Within DFT-LDA, an O atom occupying a N lattice site (O_N) (site 2 of 3) in Mg₃CrN₄ in Pmn2₁, no. 31 (1 in 16) is found to have a total spin magnetic moment of the cell of 0.999 μB and a highest spin magnetic moment among all atomic sites of 0.748 μB.

A P atom occupying an O lattice site (P_O) (3-fold site) in PrC₃O₆H₃ in R3m, no. 160 (1 in 12) was studied in DFT (PBEsol), where its total spin magnetic moment of the cell equals 3 μB and its highest spin magnetic moment among all atomic sites equals 1.812 μB.

Within r2SCAN+rVV10, Co substituting for Li in LiNbO2 in P63/mmc (1 in 8) is found to have a total spin magnetic moment of the cell of 2 μB and a highest spin magnetic moment among all atomic sites of 1.890 μB.

A Te atom occupying a Cu lattice site (Te_Cu) in chalcopyrite CuGaS₂ (1 in 8) was studied in r2SCAN meta-GGA, where its total spin magnetic moment of the cell equals 1 μB and its highest spin magnetic moment among all atomic sites equals 0.222 μB.